Relaxed structures from a DFT study of these cases:
- an O vacancy with added H near the interface of amorphous ZrO2 on amorphous Al2O3
- an O vacancy near the interface of amorphous ZrO2 on amorphous Al2O3

They can include metastable forms and reference structures, such as a clean host or a free molecule. Learned potentials proposed many of the starting structures, and made any amorphous part.

A periodic cell (Al52HO157Zr40, charge +3), relaxed in r2SCAN:
250
Lattice="11 0 0 0 11 0 0 0 23.5601" pbc="T T T"
O 0.702 4.501 0.181
Zr 0.019 6.54 0.214
Zr 1.078 9.442 0.348
Zr 4.603 2.212 0.386
O 2.289 0.122 0.526
O 9.572 3.105 0.545
O 3.803 5.351 0.524
O 7.035 7.225 0.521
Zr 8.104 1.782 0.781
Zr 8.023 8.878 1.025
O 10.042 8.247 1.057
Zr 4.496 9.963 1.059
O 8.589 10.916 1.402
O 1.49 7.57 1.523
O 4.35 7.691 1.451
O 0.835 1.917 1.634
O 7.434 4.972 1.575
O 6.311 9.774 1.753
O 4.35 0.994 1.948
Zr 5.376 5.718 1.913
O 5.005 3.606 2.001
O 10.225 5.816 2.145
Zr 0.028 3.757 2.182
O 0.683 9.888 2.343
O 6.978 1.576 2.565
Zr 2.061 0.53 2.678
O 3.294 9.773 2.73
Zr 10.713 8.05 3.042
O 8.53 8.908 3.099
Zr 2.976 7.817 3.226
O 1.578 4.176 3.278
Zr 8.35 5.348 3.348
O 3.926 6.053 3.42
O 6.66 6.684 3.396
Zr 7.557 10.775 3.414
Zr 5.245 2.315 3.534
O 9.522 3.606 3.584
O 3.369 1.465 4.035
O 6.982 3.912 4.146
O 1.322 7.007 4.094
O 9.171 0.79 4.152
O 1.032 0.755 4.419
O 9.449 6.963 4.398
O 6.105 9.6 4.398
O 4.409 3.787 4.672
Zr 2.686 4.9 4.741
Zr 7.514 7.958 4.846
O 10.969 8.967 4.941
Zr 8.464 2.519 5.039
O 6.605 1.434 5.181
O 3.553 8.385 5.338
Zr 10.49 10.846 5.471
O 8.508 9.76 5.581
O 7.572 5.997 5.677
Zr 2.473 1.41 5.811
Zr 5.892 4.734 5.828
O 1.938 3.331 6.027
Zr 10.936 7.111 6.071
Zr 4.985 9.706 6.103
O 4.217 5.881 6.244
O 10.088 1.988 6.296
O 10.202 5.125 6.3
O 4.286 0.617 6.378
O 1.66 5.865 6.365
O 7.563 3.485 6.669
O 6.582 8.423 6.652
O 1.407 0.007 6.81
O 4.92 3.345 7.11
Zr 3.115 7.332 7.079
Zr 6.062 1.668 7.395
Zr 0.65 4.154 7.433
O 1.218 8.18 7.371
Zr 8.456 5.31 7.506
O 10.094 10.407 7.492
O 9.432 7.392 7.555
Zr 7.986 9.745 7.55
O 7.989 0.861 7.725
O 6.337 5.484 7.914
O 3.88 9.025 7.919
O 5.98 10.544 7.873
Zr 9.836 1.524 8.326
O 9.699 3.758 8.422
Zr 0.958 9.94 8.456
O 0.9 2.372 8.572
Zr 4.974 4.413 8.822
O 0.571 5.748 8.755
O 2.837 4.123 8.881
O 4.39 1.474 9.046
O 6.418 2.916 9.183
O 3.719 6.543 9.299
O 8.583 5.803 9.514
O 8.623 9.205 9.455
Zr 4.489 10.292 9.456
O 2.445 10.914 9.484
O 10.812 0.192 9.707
Zr 2.516 1.984 9.8
Zr 9.736 7.405 9.839
O 9.066 2.035 10.149
Zr 1.961 5.674 10.101
O 5.862 8.677 10.14
O 0.702 8.361 10.176
Zr 9.27 4.069 10.519
O 6.061 0.11 10.626
Zr 5.804 2.063 10.934
Zr 4.591 7.417 10.989
O 4.952 4.28 11.053
O 10.71 5.814 11.141
O 3.506 9.131 11.11
Zr 7.511 9.667 11.13
O 2.28 3.917 11.219
H 3.253 3.983 11.449
Zr 10.312 0.968 11.485
O 3.863 1.761 11.497
O 7.623 4.08 11.549
O 8.668 7.818 11.564
O 1.414 1.532 11.688
O 10.491 3.115 11.904
O 2.812 6.608 11.878
O 8.35 0.331 11.982
Zr 1.545 8.892 12.001
O 6.176 6.588 12.091
Al 6.196 4.821 12.213
O 10.999 10.114 12.366
Al 1.145 3.303 12.451
Al 2.843 1.246 12.904
O 6.457 2.093 12.877
Al 10.724 6.098 12.894
Al 7.612 7.292 12.993
O 7.075 9.058 13.036
O 0.836 7.452 13.267
O 0.93 4.858 13.363
Al 8.116 1.373 13.47
O 8.992 5.974 13.471
O 2.114 10.543 13.479
O 9.984 1.001 13.716
O 2.258 2.79 13.737
O 4.288 0.581 13.788
Al 2.529 6.58 13.782
O 6.507 4.584 13.963
O 3.359 8.211 14.034
Al 0.32 10.779 14.141
Al 5.631 1.517 14.338
O 8.664 2.887 14.334
Al 8.234 4.564 14.336
O 4.298 5.835 14.359
Al 3.613 10.025 14.481
O 7.062 0.457 14.652
Al 6.865 9.677 14.691
O 6.814 7.231 14.764
Al 1.552 4.102 14.988
Al 4.849 7.518 15.005
Al 10.226 2.192 15.132
O 5.204 9.361 15.146
Al 5.256 4.598 15.242
O 0.8 1.19 15.274
O 1.989 5.843 15.365
O 10.706 9.686 15.371
O 5.177 2.775 15.527
O 10.816 3.873 15.544
O 8.141 9.178 15.801
O 8.351 5.208 15.999
O 3.132 10.839 16.003
Al 8.119 7.35 16.062
Al 2.189 1.364 16.3
O 2.406 3.214 16.277
O 9.908 7.096 16.291
O 9.462 1.24 16.403
Al 9.214 10.429 16.542
Al 10.192 5.229 16.658
O 4.296 7.268 16.683
Al 10.989 8.482 16.652
O 5.72 4.867 17.006
Al 2.215 6.301 17.067
Al 5.433 2.451 17.34
O 1.568 7.98 17.349
Al 4.183 10.45 17.401
O 7.176 2.889 17.516
Al 7.52 4.704 17.52
O 5.286 0.768 17.615
O 0.632 5.597 17.601
O 7.271 7.124 17.615
Al 8.412 1.669 17.726
O 10.273 9.712 17.793
O 7.938 10.985 17.784
Al 5.519 7.61 17.896
O 2.46 1.537 18.009
Al 2.484 3.4 18.06
O 9.496 4.416 18.128
O 5.405 9.336 18.106
O 3.097 5.226 18.181
O 2.819 10.105 18.492
O 4.328 3.188 18.601
Al 4.816 4.996 18.653
Al 6.747 10.273 18.826
Al 1.997 8.667 18.934
O 1.056 3.571 19.134
O 9.062 2.049 19.287
Al 0.043 5.084 19.257
O 7.499 5.127 19.257
O 5.256 6.617 19.307
Al 7.916 6.981 19.426
Al 10.582 10.396 19.406
Al 2.536 0.537 19.556
O 7.535 8.858 19.607
O 9.649 6.853 19.662
O 0.72 0.671 19.769
Al 8.719 3.83 19.76
O 0.545 8.997 19.872
O 2.94 7.925 20.201
O 6.603 0.413 20.257
O 1.006 6.235 20.274
Al 0.838 2.361 20.405
O 2.608 2.049 20.524
O 5.23 4.457 20.458
Al 3.869 3.234 20.626
O 9.332 10.766 20.552
Al 8.173 1.262 20.681
Al 10.891 7.561 20.651
O 10.161 4.195 20.751
O 3.635 10.659 20.811
O 7.713 3.009 20.99
Al 2.598 6.314 21.043
Al 5.697 6.09 21.133
O 7.219 6.998 21.152
Al 7.18 8.74 21.338
Al 5.203 0.282 21.437
O 2.877 4.545 21.381
Al 3.885 8.896 21.385
O 4.97 2.23 21.611
O 5.583 9.368 21.653
Al 6.302 3.465 21.83
O 4.305 6.946 21.904
O 0.356 2.416 22.129
Al 9.463 10.629 22.304
O 0.057 8.066 22.352
O 8.412 1.023 22.464
O 6.375 5.078 22.543
Al 10.284 3.855 22.579
O 8.336 9.286 22.564
O 1.966 6.388 22.776
O 9.395 5.516 22.959
O 0.017 10.931 23.043
O 3.104 8.873 23.089
O 5.095 0.322 23.215
Al 2.46 4.533 23.154
O 2.716 2.757 23.446
Al 1.224 1.514 23.457
O 6.538 2.711 23.489
Al 7.71 5.708 23.495
Al 3.465 7.076 23.552

A periodic cell (Al52HO157Zr40, charge +2, net moment 1 μB), relaxed in r2SCAN:
250
Lattice="11 0 0 0 11 0 0 0 23.5601" pbc="T T T"
Al 3.453 7.071 0.007
O 0.704 4.492 0.177
Zr 0.02 6.533 0.219
Zr 4.607 2.205 0.395
Zr 1.075 9.433 0.361
O 2.288 0.11 0.531
O 9.576 3.095 0.545
O 3.797 5.344 0.529
O 7.04 7.219 0.52
Zr 8.104 1.771 0.788
Zr 8.024 8.875 1.033
O 10.043 8.237 1.06
Zr 4.489 9.956 1.071
O 8.59 10.902 1.368
O 1.501 7.56 1.5
O 4.35 7.682 1.46
O 0.837 1.909 1.632
O 7.43 4.959 1.582
O 6.306 9.77 1.757
Zr 5.373 5.704 1.928
O 4.336 0.984 1.954
O 5.001 3.592 1.995
O 10.224 5.803 2.142
Zr 0.023 3.748 2.183
O 0.682 9.875 2.348
O 6.956 1.553 2.535
Zr 2.056 0.527 2.69
O 3.292 9.766 2.745
Zr 10.711 8.031 3.053
O 8.518 8.9 3.1
O 1.587 4.183 3.246
Zr 2.984 7.806 3.246
Zr 8.345 5.327 3.369
O 3.936 6.044 3.44
O 6.654 6.667 3.393
Zr 7.524 10.76 3.438
Zr 5.238 2.296 3.54
O 9.519 3.588 3.579
O 3.349 1.477 4.04
O 9.176 0.763 4.089
O 6.968 3.874 4.129
O 1.319 6.999 4.065
O 1.02 0.759 4.417
O 9.443 6.945 4.39
O 6.084 9.541 4.395
O 4.408 3.787 4.652
Zr 2.668 4.879 4.742
Zr 7.514 7.936 4.846
O 10.947 8.942 4.944
Zr 8.444 2.469 5.01
O 6.617 1.354 5.111
O 3.55 8.313 5.351
Zr 10.475 10.835 5.462
O 7.584 5.941 5.64
O 8.478 9.777 5.564
Zr 2.463 1.393 5.829
Zr 5.901 4.696 5.826
O 1.899 3.322 5.976
Zr 10.916 7.101 6.103
Zr 4.981 9.656 6.114
O 4.284 0.566 6.337
O 10.014 1.91 6.269
O 10.207 5.121 6.309
O 4.205 5.799 6.342
O 1.65 5.874 6.343
O 6.596 8.368 6.645
O 7.538 3.42 6.651
O 1.408 10.95 6.765
O 4.854 3.271 7.069
Zr 3.091 7.293 7.106
O 1.208 8.173 7.395
Zr 6.033 1.621 7.451
Zr 0.696 4.153 7.481
Zr 8.454 5.263 7.499
O 9.389 7.404 7.53
Zr 7.989 9.718 7.549
O 10.084 10.404 7.482
O 7.956 0.837 7.799
O 5.983 10.476 7.847
O 6.348 5.397 7.874
O 3.874 8.977 7.925
Zr 9.833 1.514 8.325
O 9.716 3.738 8.423
O 0.905 2.287 8.453
Zr 0.972 9.964 8.47
O 2.656 4.207 8.663
Zr 4.809 4.414 8.703
O 0.484 5.812 8.755
O 4.441 1.308 8.979
O 6.326 2.974 9.173
O 3.737 6.466 9.34
O 8.583 5.79 9.495
O 8.618 9.184 9.453
Zr 4.46 10.251 9.466
O 2.435 10.904 9.498
O 10.775 0.175 9.712
Zr 2.566 2.118 9.781
Zr 9.737 7.389 9.813
Zr 1.865 5.676 10.143
O 9.072 2.051 10.154
O 0.698 8.351 10.186
O 5.869 8.632 10.167
Zr 9.26 4.065 10.532
O 6.044 0.077 10.639
Zr 5.716 2.037 10.861
O 2.086 3.912 11.018
Zr 4.596 7.382 11.006
O 3.507 9.097 11.125
Zr 7.515 9.664 11.126
O 4.895 4.378 11.245
O 10.69 5.829 11.152
Zr 10.317 0.978 11.49
O 3.828 1.744 11.498
O 7.594 4.128 11.531
H 3.984 4.204 11.552
O 8.678 7.81 11.567
O 1.377 1.54 11.705
O 2.798 6.607 11.9
O 8.34 0.337 11.969
O 10.432 3.128 11.973
Zr 1.54 8.896 11.988
O 6.191 6.595 12.146
Al 6.25 4.843 12.332
Al 1.143 3.343 12.376
O 10.988 10.114 12.368
O 6.426 2.126 12.846
Al 2.801 1.259 12.893
Al 10.719 6.12 12.899
Al 7.636 7.316 13.006
O 7.104 9.072 13.051
O 0.953 4.898 13.34
O 0.821 7.477 13.281
Al 8.087 1.387 13.441
O 9.002 5.981 13.502
O 2.107 10.531 13.476
O 9.951 0.976 13.73
O 2.262 2.842 13.692
O 4.253 0.606 13.799
Al 2.501 6.579 13.773
O 6.551 4.583 14.049
O 3.358 8.199 14.053
Al 0.309 10.772 14.124
Al 5.612 1.543 14.306
O 8.656 2.88 14.342
Al 8.282 4.565 14.382
O 4.32 5.818 14.369
Al 3.606 10.028 14.472
O 7.036 0.479 14.637
Al 6.865 9.698 14.693
O 6.827 7.245 14.785
Al 1.556 4.101 14.951
Al 4.849 7.515 15.002
Al 10.225 2.189 15.106
O 5.202 9.366 15.141
O 0.815 1.201 15.233
Al 5.261 4.596 15.28
O 1.997 5.839 15.364
O 10.716 9.698 15.386
O 5.176 2.769 15.549
O 10.811 3.886 15.518
O 8.143 9.204 15.81
O 8.377 5.208 16.035
O 3.131 10.832 16.006
Al 8.125 7.377 16.075
Al 2.188 1.361 16.285
O 2.395 3.21 16.261
O 9.913 7.109 16.304
O 9.497 1.253 16.417
Al 9.233 10.443 16.544
Al 10.206 5.232 16.665
O 4.292 7.26 16.685
Al 10.999 8.488 16.659
O 5.736 4.877 17.027
Al 2.234 6.301 17.059
Al 5.448 2.425 17.352
O 1.576 7.978 17.353
Al 4.182 10.438 17.397
O 7.187 2.887 17.528
Al 7.528 4.704 17.536
O 0.649 5.596 17.6
O 7.275 7.132 17.623
O 5.302 0.743 17.654
Al 8.44 1.681 17.733
O 7.951 0.002 17.786
O 10.279 9.714 17.802
Al 5.519 7.599 17.896
O 2.469 1.531 17.996
Al 2.493 3.393 18.044
O 9.525 4.411 18.145
O 5.406 9.325 18.096
O 3.107 5.214 18.17
O 2.823 10.098 18.494
O 4.338 3.178 18.596
Al 4.82 4.987 18.66
Al 6.735 10.294 18.81
Al 2.002 8.661 18.94
O 1.072 3.562 19.13
O 9.082 2.051 19.299
Al 0.064 5.072 19.253
O 7.518 5.133 19.265
O 5.253 6.611 19.309
Al 7.919 6.997 19.427
Al 10.587 10.392 19.417
Al 2.543 0.534 19.551
O 7.529 8.876 19.599
O 9.649 6.872 19.667
O 0.727 0.669 19.763
Al 8.736 3.834 19.771
O 0.554 8.996 19.88
O 2.947 7.921 20.205
O 6.606 0.417 20.26
O 1.015 6.235 20.266
Al 0.844 2.356 20.406
O 2.615 2.044 20.518
O 5.233 4.454 20.456
Al 3.873 3.229 20.629
O 9.339 10.765 20.562
Al 8.178 1.26 20.682
Al 10.897 7.558 20.656
O 10.182 4.193 20.757
O 3.636 10.657 20.812
O 7.717 3.011 20.985
Al 2.604 6.311 21.049
Al 5.7 6.089 21.138
O 7.213 7.01 21.142
Al 7.182 8.751 21.331
Al 5.205 0.279 21.442
O 2.879 4.538 21.38
Al 3.887 8.892 21.394
O 4.975 2.225 21.61
O 5.583 9.369 21.651
Al 6.309 3.459 21.834
O 4.306 6.938 21.911
O 0.362 2.406 22.128
Al 9.457 10.629 22.32
O 0.058 8.056 22.355
O 8.41 1.027 22.461
O 6.388 5.076 22.536
Al 10.291 3.848 22.587
O 8.336 9.281 22.561
O 1.965 6.378 22.771
O 9.394 5.505 22.96
O 0.019 10.926 23.043
O 3.107 8.867 23.092
O 5.092 0.315 23.22
Al 2.461 4.524 23.156
O 2.721 2.747 23.441
Al 1.226 1.5 23.46
O 6.54 2.705 23.485
Al 7.713 5.697 23.512

A periodic cell (Al52HO157Zr40, charge +2, net moment 1 μB), relaxed in r2SCAN:
250
Lattice="11 0 0 0 11 0 0 0 23.5601" pbc="T T T"
Al 3.442 7.072 0.007
O 0.697 4.493 0.173
Zr 0.017 6.535 0.215
Zr 4.597 2.21 0.395
Zr 1.072 9.435 0.365
O 2.284 0.112 0.533
O 9.572 3.091 0.542
O 3.79 5.345 0.526
O 7.036 7.214 0.514
Zr 8.099 1.771 0.793
Zr 8.021 8.867 1.034
O 10.045 8.242 1.06
Zr 4.485 9.956 1.064
O 8.582 10.899 1.37
O 1.502 7.56 1.492
O 4.35 7.686 1.454
O 0.835 1.912 1.635
O 7.428 4.956 1.586
O 6.302 9.768 1.755
Zr 5.372 5.709 1.919
O 4.33 0.994 1.952
O 4.993 3.595 2.003
O 10.226 5.812 2.145
Zr 0.024 3.753 2.183
O 0.684 9.876 2.354
O 6.966 1.558 2.561
Zr 2.056 0.526 2.697
O 3.291 9.767 2.732
Zr 10.713 8.017 3.051
O 8.515 8.894 3.098
O 1.593 4.185 3.235
Zr 2.997 7.813 3.254
Zr 8.332 5.329 3.379
O 3.943 6.043 3.426
O 6.659 6.679 3.386
Zr 7.527 10.746 3.433
Zr 5.236 2.298 3.544
O 9.514 3.591 3.577
O 9.169 0.754 4.09
O 3.386 1.406 4.074
O 6.956 3.879 4.144
O 1.334 6.995 4.062
O 1.014 0.79 4.411
O 9.441 6.945 4.396
O 6.083 9.556 4.405
O 4.393 3.76 4.68
Zr 2.675 4.893 4.734
Zr 7.506 7.934 4.855
O 10.96 8.938 4.936
Zr 8.445 2.467 5.001
O 6.601 1.367 5.154
O 3.557 8.347 5.346
Zr 10.483 10.832 5.453
O 7.576 5.944 5.649
O 8.491 9.762 5.565
Zr 2.459 1.406 5.841
Zr 5.881 4.684 5.862
O 1.9 3.341 5.954
Zr 10.921 7.116 6.108
Zr 4.981 9.684 6.131
O 10.022 1.902 6.251
O 10.222 5.135 6.311
O 4.216 5.843 6.27
O 1.662 5.882 6.346
O 4.269 0.594 6.433
O 7.577 3.424 6.653
O 6.589 8.388 6.655
O 1.421 10.93 6.737
O 4.893 3.289 7.14
Zr 3.111 7.297 7.107
Zr 6.065 1.639 7.432
O 1.225 8.174 7.393
Zr 0.721 4.181 7.465
Zr 8.462 5.251 7.495
O 9.399 7.416 7.539
O 10.108 10.393 7.477
Zr 8.006 9.715 7.553
O 7.991 0.826 7.781
O 6.358 5.41 7.887
O 3.884 8.989 7.918
O 6.001 10.496 7.883
Zr 9.854 1.514 8.305
O 0.972 2.269 8.364
O 9.776 3.731 8.412
Zr 1.001 9.964 8.455
O 2.72 4.205 8.686
Zr 4.877 4.452 8.842
O 0.523 5.818 8.764
O 4.499 1.351 9.135
O 6.494 2.932 9.137
O 3.741 6.496 9.312
O 8.61 5.773 9.489
O 8.626 9.199 9.465
Zr 4.484 10.256 9.475
O 2.472 10.932 9.467
O 10.822 0.195 9.693
Zr 2.54 2.147 9.727
Zr 9.742 7.394 9.821
O 9.105 2.045 10.139
Zr 1.901 5.659 10.15
O 0.695 8.368 10.189
O 5.873 8.638 10.164
Zr 9.326 4.062 10.526
O 5.986 0.076 10.754
Zr 5.87 2.087 10.806
O 1.933 3.863 10.954
O 5.058 4.412 11.003
Zr 4.606 7.361 10.998
O 3.509 9.093 11.121
Zr 7.506 9.659 11.135
O 10.688 5.826 11.163
Zr 10.333 0.949 11.483
O 7.718 4.131 11.592
O 8.676 7.809 11.562
O 1.445 1.492 11.689
O 3.876 2.129 11.674
H 3.814 3.096 11.809
O 8.352 0.344 11.941
O 2.797 6.615 11.896
O 10.43 3.056 11.999
Zr 1.551 8.883 11.987
O 6.202 6.618 12.138
Al 6.265 4.85 12.204
Al 1.114 3.336 12.39
O 10.99 10.102 12.372
O 6.467 2.125 12.826
Al 10.718 6.13 12.908
Al 2.756 1.258 12.958
Al 7.639 7.313 13.013
O 7.129 9.074 13.065
O 0.93 4.886 13.343
O 0.832 7.475 13.287
Al 8.102 1.386 13.432
O 9.003 6.007 13.516
O 2.093 10.53 13.501
O 4.26 0.586 13.724
O 9.941 0.955 13.739
O 2.226 2.84 13.709
Al 2.523 6.584 13.78
O 6.523 4.596 13.964
O 3.363 8.211 14.051
Al 0.293 10.753 14.136
Al 5.616 1.538 14.261
O 8.655 2.881 14.342
Al 8.249 4.563 14.335
O 4.298 5.839 14.37
Al 3.61 10.026 14.467
O 7.034 0.479 14.622
Al 6.867 9.703 14.699
O 6.807 7.243 14.789
Al 1.535 4.11 14.964
Al 4.853 7.523 15.008
Al 10.213 2.184 15.11
O 5.202 9.38 15.146
O 0.806 1.192 15.236
Al 5.264 4.601 15.227
O 1.981 5.845 15.362
O 10.704 9.683 15.397
O 5.168 2.772 15.494
O 10.804 3.875 15.528
O 8.136 9.196 15.816
O 8.353 5.2 16.006
O 3.147 10.862 15.987
Al 8.111 7.364 16.072
Al 2.175 1.365 16.293
O 2.387 3.212 16.262
O 9.897 7.098 16.31
O 9.488 1.243 16.42
Al 9.225 10.434 16.551
Al 10.185 5.222 16.656
O 4.293 7.278 16.688
Al 10.982 8.475 16.671
O 5.72 4.86 16.997
Al 2.212 6.297 17.061
Al 5.433 2.447 17.311
O 1.564 7.974 17.356
Al 4.192 10.449 17.383
O 7.176 2.883 17.503
Al 7.516 4.694 17.515
O 5.287 0.769 17.618
O 0.631 5.589 17.595
O 7.266 7.13 17.623
Al 8.42 1.674 17.727
O 10.268 9.707 17.811
O 7.941 10.993 17.788
Al 5.515 7.611 17.901
O 2.45 1.536 18
Al 2.483 3.398 18.046
O 9.505 4.405 18.132
O 5.41 9.339 18.105
O 3.096 5.221 18.17
O 2.824 10.102 18.475
O 4.328 3.184 18.582
Al 4.814 4.99 18.644
Al 6.749 10.278 18.828
Al 2.004 8.665 18.934
O 1.062 3.565 19.134
O 7.501 5.123 19.248
O 9.06 2.049 19.292
Al 0.048 5.074 19.252
O 5.248 6.61 19.304
Al 7.914 6.982 19.424
Al 10.584 10.39 19.421
Al 2.542 0.532 19.545
O 7.536 8.863 19.609
O 9.647 6.857 19.662
O 0.726 0.665 19.767
Al 8.722 3.83 19.762
O 0.554 8.994 19.878
O 2.946 7.921 20.198
O 6.603 0.413 20.26
O 1.011 6.234 20.261
Al 0.846 2.354 20.405
O 2.616 2.042 20.514
O 5.23 4.451 20.45
Al 3.873 3.229 20.622
O 9.335 10.768 20.565
Al 8.173 1.261 20.686
Al 10.893 7.555 20.65
O 10.166 4.196 20.751
O 3.636 10.652 20.804
O 7.715 3.011 20.991
Al 2.6 6.309 21.042
Al 5.69 6.083 21.137
O 7.208 6.994 21.14
Al 7.179 8.735 21.34
Al 5.2 0.278 21.44
O 2.877 4.537 21.375
Al 3.884 8.888 21.391
O 4.971 2.225 21.607
O 5.582 9.364 21.653
Al 6.304 3.456 21.837
O 4.299 6.938 21.909
O 0.357 2.407 22.125
Al 9.451 10.627 22.323
O 0.048 8.054 22.35
O 8.401 1.023 22.465
O 6.374 5.072 22.543
Al 10.283 3.847 22.582
O 8.333 9.275 22.563
O 1.958 6.377 22.764
O 9.388 5.503 22.961
O 0.012 10.927 23.047
O 3.101 8.868 23.088
O 5.083 0.318 23.218
Al 2.455 4.525 23.151
O 2.712 2.749 23.437
Al 1.218 1.502 23.462
O 6.534 2.702 23.491
Al 7.708 5.69 23.512
